Simulation summary

With HSE, we obtain for Rb3Bi3Te2SSe3 (Cm) a theoretical minimum direct energy gap of 1.699 eV. Calculations on CuSnGe (F$\bar{4}$3m) with GGA-PBEsol yield a bulk modulus B$_0$ of 84 GPa. Calculations on NbTaK$_2$O$_6$ (Imm2) (+1% (010) biaxial strain) with r²SCAN (remark: without LO-TO splitting) yield a highest-frequency Γ mode without LO–TO splitting of 906 1/cm. With r²SCAN, we obtain for VSbO$_5$ (C2/c) a lowest optical phonon frequency at Γ (imaginary shown as negative) of 25.09 1/cm. Calculations on Ag$_2$B$_2$SeTe$_3$ (C2) with GGA-PBEsol yield a lowest optical phonon frequency at Γ (imaginary shown as negative) of 32.45 1/cm. Calculations on AcLi$_2$NaP$_2$ (P$\bar{3}$m1) (-1.5% (0001) biaxial strain) with GGA-PBEsol yield a total energy per atom referenced to zero strain of 3.549 meV per atom and an average in-plane stress (tensile positive) of -1.959 GPa. With TM, we obtain for NbHfSi$_2$O$_7$ (C2) (in the HfVSi$_2$O$_7$ lattice) a D(E) averaged from about 0.4 eV below to about 0.4 eV above E$_F$ of 0.403 states/eV per atom. Calculations on Cu$_2$O (Cmcm) with DFT-LDA (remark: doubtful: it includes the strain energy of another functional's geometry) yield a ΔE relative to Pn$\bar{3}$m of 92.80 meV per atom. Calculations on Cu$_6$AgPt (P4/mmm) with GGA-PBEsol yield a V/N of 12.5 Å³/atom. With HSE, we obtain for MgLuAlO4 (Imma) a V/N of 11.5 Å³/atom. Calculations on AgPtTi$_2$ (P4/mmm) with MS-PBEl yield an E$_f$ of -0.45 eV atom⁻¹. Calculations on YAlF6 (Fm-3m) (+3% biaxial strain in the (001) plane) with HSE yield a theoretical minimum direct energy gap of 9.215 eV, a total energy per atom referenced to zero strain of 21.34 meV per atom and an average in-plane stress (tensile positive) of 6.727 GPa. With HSE, we obtain for RhLiRb$_2$Br$_6$ (P$\bar{3}$m1) a theoretical minimum direct energy gap of 2.840 eV. Calculations on AlAuTi (P$\bar{6}$m2) with PBEsol+DMFT yield a largest long-lived d-shell local moment in the paramagnetic state of 0.369 Bohr magnetons, a maximum equal-time d-shell moment of 1.694 Bohr magnetons and a mass enhancement m*/m of 1.328. With HSE06+BSE, we obtain for orthorhombic MgSiN2 (Pna21) (+1.5% biaxial strain in the (100) plane) a n$_{BSE}$(589 nm) of 2.156. Calculations on Al$_3$GaYN$_5$ (Imm2) (+1.5% (100) biaxial strain) with GGA-PBEsol yield a theoretical minimum direct energy gap of 2.037 eV. Calculations on InBa$_2$O$_3$Br (P4/nmm) (-2% (001) biaxial strain) with GGA-PBEsol yield a total energy per atom referenced to zero strain of 7.588 meV per atom and an average in-plane stress (tensile positive) of -3.141 GPa. With MACE-MPA-0 (machine-learned potential), we obtain for Mo$_2$Ti$_3$ (R$\bar{3}$m) ((0001) plane strained biaxially by +2%, remaining dimensions unchanged) a total energy per atom referenced to zero strain of 13.24 meV per atom and an average in-plane stress (tensile positive) of 6.309 GPa. With HSE, we obtain for MgNaBN$_2$ (I$\bar{4}$m2) a theoretical energy gap of 3.06 eV. Calculations on hexagonal HfB$_2$ (+2.25% (10$\bar{1}$0) biaxial strain) with r²SCAN yield a D(E) averaged from about 0.2 eV below to about 0.2 eV above E$_F$ of 0.093 states/eV per atom, a total energy per atom referenced to zero strain of 18.75 meV per atom and an average in-plane stress (tensile positive) of 12.94 GPa. Calculations on Ge3TaC (Pm-3m) with HSE yield a V/N of 15.1 Å³/atom. With r²SCAN, we obtain for Ga$_8$P$_7$As (F$\bar{4}$3m) a theoretical energy gap of 1.73 eV. Calculations on TiCu$_4$Te$_4$ (I$\bar{4}$2m) with AM05 yield a V/N of 23.3 Å³/atom. Calculations on Sb2Se (P4/nmm) with rev-vdW-DF2 yield a theoretical energy gap of 0.00 eV.